| Compound | Symmetry | Theory | Result |
|---|---|---|---|
| cesium rubidium scandium fluoride Cs2RbScF6 | I4/m, no. 87 | DFT-r2SCAN | energy spacing of the two uppermost valence bands 0.00 eV |
| Ca5Sb3O | I4/mcm, no. 140 | r²SCAN+rVV10 | lightness (L*) 59; CIE 1976 a* coordinate 9; CIELAB b* -11; C*ab 15 |
| intermetallic Sc4Ag3Au | P4/mmm, no. 123 | DFT-r2SCAN | Sc 3d electron count per atom (filled states) 1.9; scandium 3d band centre (filled states only, Fermi level at zero) -1.93 eV; Ag 4d electron count per atom (filled states) 9.7; silver 4d band centre (filled states only, Fermi level at zero) -5.34 eV; Au 5d electron count per atom (filled states) 9.6; gold 5d band centre (filled states only, Fermi level at zero) -5.26 eV |
| radium lanthanum silver telluride RaLaAgTe3 | Cmcm, no. 63 | r²SCAN+rVV10 | ⟨V_Bader⟩(Ag) 23.2 Å3; ⟨V_Bader⟩(Ra) 32.9 Å3; ⟨V_Bader⟩(La) 23.1 Å3; ⟨V_Bader⟩(Te) 44.0 Å3 |